Calculations on a neutral missing Te atom (site 2 of 2) in Y6Si2SbTe3 (space group P-1) (36-atom cell) with PBEsol yield an electronic DOS in a window of about ±0.4 eV centered on the Fermi energy of 0.331 states/eV per atom. Calculations on HgGe2S2 (space group R-3m) with r2SCAN yield a lattice parameter a of 3.600 Å and a c lattice constant of 32.37 Å. Calculations on NbV2Cr (space group C2/m) with r2SCAN yield a bulk modulus K of 199 GPa. With PET-MAD-S 1.6 (machine-learned potential), we obtain for Sr8Pd5Au (space group I-4) an arithmetic mean of the Voigt and Reuss shear moduli of 14.93 GPa, an E_Hill of 39.29 GPa, an elastic tensor component C11 of 68.07 GPa, an elastic tensor component C12 of 19.55 GPa, an elastic tensor component C13 of 19.36 GPa and an elastic tensor component C33 of 67.34 GPa. Calculations on Pd2Ag2Zn (space group I4/mmm) with r2SCAN yield an electronic DOS in a window of about ±0.4 eV centered on the Fermi energy of 0.242 states/eV per atom, an arithmetic mean of the Voigt and Reuss shear moduli of 43.48 GPa, an E_Hill of 117.6 GPa, a Voigt-Reuss-Hill Poisson ratio ν_VRH of 0.353, a vL (polycrystal) of 4.241 km/s and a polycrystalline shear wave velocity of 2.023 km/s. With vdW-DF-cx, we obtain for neutral antisite Hf on the Zr sublattice in ordered Hf0.75Zr0.25P (space group P3m1) (32-atom cell, from the pure elements) (remark: doubtful: it includes the strain energy of another functional's geometry) a formation energy E_f of 0.27 eV. Calculations on CuAlSSe (space group Cc) with r2SCAN yield a computed band gap of 1.88 eV. With r2SCAN, we obtain for a (11-20)-oriented ScZr2Rh4Zn surface (space group R-3m) (9.0 Å film) an electronic DOS in a window of about ±0.2 eV centered on the Fermi energy of 0.523 states/eV per atom. Calculations on Rb2WClI5 (space group I4mm) with mBEEF yield an electronic DOS in a window of about ±0.4 eV centered on the Fermi energy of 0.837 states/eV per atom. Calculations on a (001)-oriented GdLuO3 surface (space group Pnma) (8.4 Å film) with r2SCAN yield a largest on-site spin moment of 6.760 μB. With HSE06, we obtain for P substituting for S in Li4SSe (space group P4/mmm) (1 in 4) a computed maximum gap around the Fermi energy of 1.649 eV, a computed energy gap between occupied and unoccupied states of 0.549 eV, a net μ_spin per cell of 1 μB and a largest on-site spin moment of 0.325 μB. Calculations on HgZn2Te3 (space group Cc) with r2SCAN yield a cell volume per atom of 30.6 Å3/atom. With N12, we obtain for Pd2CoNi3Sn8 (space group P1) (remark: doubtful: it includes the strain energy of another functional's geometry) a ΔH_mix relative to PdNi2Sn4 (C2/m) and PdCo2Sn4 (C2/m) of -0.130 meV/atom. Calculations on Cr3C2 (trichromium dicarbide) (space group Cmcm) with r2SCAN yield a formation energy of 0.06 eV per atom. In the lab, Cr3C2 (orthorhombic, Pnma) shows a formation enthalpy of -87.8 kJ/mol, or -0.182 eV/atom (298 K). Calculations on substitutional Sb on the Se site (next to 3 Sn) in SnPtS3Se (space group Cm) (1 in 6) with vdW-DF-cx (remark: doubtful: it includes the strain energy of another functional's geometry) yield a substitutional energy of 1.68 eV. Calculations on a neutral missing Nb atom in NbNiSn (space group F-43m) (24-atom cell) with r2SCAN yield an electronic DOS in a window of about ±0.4 eV centered on the Fermi energy of 0.690 states/eV per atom.